Simulation summary

Crystal, Space group, Case, Method, Remark, Result
monoclinic ZrO₂, #14, "nearest-neighbor Ca_Zr–N_O pair, ground-state configuration in each charge state", HSE06 hybrid DFT, the supercell may bias an open shell's anisotropy; not checked against measurements, "slope of the formation energy with tensile biaxial strain in the (001) plane (charge +2, Fermi level at the valence band top) -106 meV/%; slope of the formation energy with tensile strain under uniaxial stress along [100] (charge +2, Fermi level at the valence band top) -105 meV/%"
baddeleyite-type HfO₂, -, "nearest-neighbor F_O–Nb_Hf pair, ground-state configuration in each charge state", HSE06 hybrid DFT, the supercell may bias an open shell's anisotropy; not checked against measurements, slope of the formation energy with tensile biaxial strain in the (001) plane (charge 0) -11 meV/%; slope of the formation energy with tensile strain under uniaxial stress along [100] (charge 0) -22 meV/%
α-quartz SiO₂, #154, "nearest-neighbor Sn_Si–V_O pair, ground-state configuration in each charge state", r2SCAN meta-GGA, the supercell may bias an open shell's anisotropy; not checked against measurements, "slope of the formation energy with tensile biaxial strain in the (001) plane (charge -1, Fermi level at the valence band top) -48 meV/%; slope of the formation energy with tensile strain under uniaxial stress along [100] (charge -1, Fermi level at the valence band top, minimum over orientations) -39 meV/%; slope of the formation energy with tensile strain under uniaxial stress along [100] (charge -1, Fermi level at the valence band top, maximum over orientations) -7 meV/%"
beta-Ga₂O₃, -, "nearest-neighbor Be_Ga–Li_Ga pair, ground-state configuration in each charge state", DD-r2SCAN, the supercell may bias an open shell's anisotropy; not checked against measurements, slope of the formation energy with tensile biaxial strain in the (001) plane (charge 0) -155 meV/%; slope of the formation energy with tensile strain under uniaxial stress along [100] (charge 0) -141 meV/%
rutile GeO2, P42/mnm, "Al on Ge's site next to Si on Ge's site, in its lowest form at each charge", DD-r2SCAN, the supercell may bias an open shell's anisotropy; not checked against measurements, slope of the formation energy with tensile biaxial strain in the (001) plane (charge 0) 43 meV/%; slope of the formation energy with tensile strain under uniaxial stress along [100] (charge 0) 11 meV/%
HfZrO4, Pc, "Ta on Hf's site next to interstitial H, an ordered alloy, in its lowest form at each charge", r2SCAN meta-GGA, the supercell may bias an open shell's anisotropy; not checked against measurements, "slope of the formation energy with tensile biaxial strain in the (001) plane (charge -1, Fermi level at the valence band top) 54 meV/%; slope of the formation energy with tensile strain under uniaxial stress along [100] (charge -1, Fermi level at the valence band top) 46 meV/%"
rutile SnO2, P42/mnm, "N on O's site next to Ta on Sn's site, in its lowest form at each charge", DD-r2SCAN, the pair may not be bound; the supercell may bias an open shell's anisotropy; not checked against measurements, "slope of the formation energy with tensile biaxial strain in the (001) plane (charge +1, Fermi level at the valence band top) -50 meV/%; slope of the formation energy with tensile strain under uniaxial stress along [100] (charge +1, Fermi level at the valence band top) -10 meV/%"
alpha-Al₂O₃, #167, "substitutional vanadium impurity at the Al site, ground-state configuration in each charge state", r2SCAN meta-GGA, the supercell may bias an open shell's anisotropy; not checked against measurements, slope of the formation energy with tensile biaxial strain in the (001) plane (charge 0) -118 meV/%; slope of the formation energy with tensile strain under uniaxial stress along [100] (charge 0) -42 meV/%